Calculated properties

[LAK on r²SCAN geometries] amorphous InGaZnO4 of low density (4.75 g/cm³), In atom (bonded to 5 O; 2.80 Å from the defect) at interstitial H (charge -1; as a hydroxyl; nearest metals Ga at 2.5 Å, Zn at 2.7 Å, In at 2.8 Å, In at 3.1 Å and In at 3.1 Å) (remark: such values missed their lab check, which had only other elements; a learned potential made the glass; metals trap two of the electrons, and in HSE06 such forms are almost never as stable as charge +1; includes a lasting rearrangement of the glass): quadrupole coupling constant C_Q of ¹¹⁵In = -367 MHz